Ag2Cu3 (space group R-3m) was studied in MACE-MPA-0 (machine-learned potential), where its single-crystal elastic constant C44 equals 27.81 GPa, its Poisson's ratio (Hill) equals 0.320, its aggregate compressional wave velocity VP equals 3.948 km s⁻¹, its vt (polycrystal) equals 2.032 km s⁻¹ and its θD from the mean sound velocity equals 271.0 K.